1. amorphous InGaZnO4 (cooled at 3 K/ps), In atom (bonded to 6 O; 3.90 Å from the defect) (the lower in coupling of 2 such) at an O vacancy holding one H (charge -1; as H on metal; the missing O was bonded to 1 In, 1 Ga and 1 Zn; nearest metals In at 1.7 Å, Ga at 1.8 Å, Zn at 2.1 Å, Zn at 2.8 Å and Ga at 3.1 Å): HSE06 on r2SCAN geometries (remark: such values missed their lab check, which had only other elements; a learned potential made the glass; metals trap two of the electrons, and in HSE06 such forms are almost never as stable as charge +1) ¹¹⁵In quadrupolar coupling constant C_Q 161 MHz
2. amorphous SiO2 with a methylated surface, used as a model of SiOCH, having 2.8 Si-CH3 and 1.4 OH per square nanometer, reaction O-H* + SiH2I2 → O-SiH2I* + HI, 1.45 nm² surface unit cell, gas-phase pressure of 10 Pa: transition-state theory on HSE06-D3(BJ)//r2SCAN+rVV10 (remark: r2SCAN+rVV10 missed its lab check on sticking probabilities; one patch of a glass that a learned potential made; the slab may have a lower form) Arrhenius activation energy Ea with the adsorbed state as initial state, T = 250 °C 0.92 eV, log10 of the rate constant from the adsorbed state in s⁻¹ at 250 °C 2.2, log10 of the reverse rate constant in s⁻¹ at 250 °C 1.1, log10 of the reactive uptake coefficient at 250 °C -7.7